Compound & Space group & Method & Formation energy per atom [eV per atom] \\
\hline
Ta6VMo & I4/mmm & r2SCAN & -0.06 \\